Crystal, Space group, System, Functional, Remark, Result
Ga4C3, R-3m, "neutral interstitial C (C_i), 28-atom supercell, C-rich conditions", PBE+D3(BJ), doubtful: it includes the strain energy of another functional's geometry, formation energy 4.25 eV
Cd2Na5As3, I4/mmm, "Ba dopant on a Na site (BaNa) (11-fold site), with 10% barium", GGA-PBEsol, -, density of states within about 0.4 eV of the Fermi level 0.170 states/eV per atom